Simulation summary

Compound; System; Functional; Remark; Result
reaction Ru(chd)(CO)3* → Ru(cyclo[CH2CHCHCHCHCH])(CO)3* + H* on Ru(0001) precovered with 5.0 O per nm²; 1.59 nm² cell, chd: 1,3-cyclohexadiene; RPBE//rev-vdW-DF2; the barrier may be too high, as the path starts above the reactants' lowest state; "Ea from the adsorbed reactant 1.20 eV; energy of the activated complex relative to the reactant in the gas phase 0.93 eV"
the reaction MoCpN* → Mo(Cp)* + N* on Mo(110); -; rev-vdW-DF2; this method missed its lab check; Ea from the adsorbed reactant 0.99 eV